DFT results

- wurtzite-stannite Cu$_2$CdSiSe$_4$, O replacing Se (site 2 of 3), 1/16 substitution: HSE06 substitution energy -1.44 eV